Hf2SnGeO8 in Cmm2 | HSE06 | unit cell dimension a: 6.653 Å | b lattice parameter: 6.661 Å | lattice constant c: 6.274 Å
monoclinic Ga₃Al₂P₂Sb₃ in Cm | r2SCAN | unit cell dimension a: 13.77 Å | b lattice parameter: 4.148 Å | lattice constant c: 10.14 Å | calculated density: 4.552 g/cm³ | nearest-neighbor distance averaged over all atoms: 2.455 Å | β (conventional cell): 119.6 degrees